Computed values

We ran r²SCAN on a Si dangling bond (backed by two Si and one Ge, a model of the Pb1 centre) with added OH near the interface of Si₀.₇₅Ge₀.₂₅(001)/SiO₂ interface with Si₀.₇₅Ge₀.₂₅ pseudomorphically strained to Si (d_int = 1.0 Å (in Si₀.₇₅Ge₀.₂₅, from interface #1)) (remark: one site in one model; shallow levels aren't counted; a lower structure may be missing) and found that its charge state stable throughout the band gap of Si₀.₇₅Ge₀.₂₅ is 0.00 e.

We ran r²SCAN on a Si dangling bond (backed by two Ge and one O) with added NH2 near the interface of HfO2/SiO2 on Si0.75Ge0.25(001) strained to Si (d = 0.4 Å from interface 4 into Si₀.₇₅Ge₀.₂₅, lower Si₀.₇₅Ge₀.₂₅(001)/SiO₂ interface) (remark: one site in one model; shallow levels aren't counted; a lower structure may be missing) and found that its charge state stable throughout the band gap of Si₀.₇₅Ge₀.₂₅ is 0.00 e.